Within PBEsol on HSE06 geometries, Li on Al's site next to Mg on Al's site in wurtzite AlN (P63mc) (charge 0, spin 3/2, about Cs symmetry, nucleus: Al with 4 N at 1.87 to 1.89 Å, 5.0 Å from the atom with the most spin, mean of 2 alike) (remark: the isotropic part lacks core polarization) is found to have an isotropic component of the aluminum-27 hyperfine interaction of -7.18 MHz and a ²⁷Al anisotropic hyperfine constant b (A∥ = a + 2b) of 0.35 MHz.

A Cu interstitial adjacent to Al-site Ga (Cu_i–Ga_Al) in corundum (aluminum(III) oxide) (charge +2, spin 1/2, about C1 symmetry, nucleus: Al with 6 O at 1.81 to 2.00 Å and 1 Cu at 2.24 Å, 2.24 Å from the atom with the most spin) was studied in PBEsol on HSE06 geometries (remark: the isotropic part lacks core polarization), where its isotropic component of the aluminum-27 hyperfine interaction equals -5.75 MHz and its ²⁷Al anisotropic hyperfine constant b (A∥ = a + 2b) equals 0.76 MHz.